Simulation summary

Mn-Ni-Zn compound MnNi5Zn6 (space group Immm, orthorhombic) by r²SCAN → bulk modulus 153 GPa
C2S2YZr3 (space group P3m1, trigonal) by PBEsol → bulk modulus 161 GPa
Mg-La-Al compound Mg3LaAl8 (space group P3m1, trigonal) by SG4 → bulk modulus 67 GPa
CsSrSb (cesium strontium antimonide) (space group P4/nmm, tetragonal) by optB88-vdW → bulk modulus 17 GPa
Ta-Nb-Mo compound TaNb5Mo6 (space group Immm, orthorhombic) by MACE-MPA-0 (machine-learned potential) → bulk modulus 257 GPa
Sc3CuZn3Si2 (space group P-62m) by SevenNet-l3i5 (machine-learned potential) → bulk modulus 103 GPa
Co-Ag-Cu compound CoAg3Cu2 (space group P3m1, trigonal) by EAM (force field) → bulk modulus 122 GPa
IrLaOSb (space group P4/nmm, tetragonal) by SevenNet-l3i5 (machine-learned potential) → bulk modulus 76 GPa
Mg3Ge2 (space group P43212) by PBEsol → bulk modulus 54 GPa
CaMgCu (space group P4/nmm) by BEEF-vdW → bulk modulus 36 GPa
Ti-Rh compound Ti2Rh3 (space group I4/mmm, tetragonal) by PET-OMAD-S (machine-learned potential) → bulk modulus 196 GPa
HfTi3Ge2 (hafnium titanium germanide) (space group Fmm2, orthorhombic) by r²SCAN → bulk modulus 135 GPa
Ni-Pd-Ti compound NiPd3Ti4 (space group Cm, monoclinic) by EAM (force field) (remark: doubtful) → bulk modulus 130 GPa
Hg4Mg4SSeTe6 (space group Cm, monoclinic) by PET-OMat-S (machine-learned potential) → bulk modulus 36 GPa
Nb-Ru-Ir-Co compound Nb8Ru3IrCo12 (space group R-3m, rhombohedral) by SevenNet-l3i5 (machine-learned potential) → bulk modulus 221 GPa
Cd2Hg2STe3 (space group R3m, rhombohedral) by Stillinger-Weber (force field) → bulk modulus 47 GPa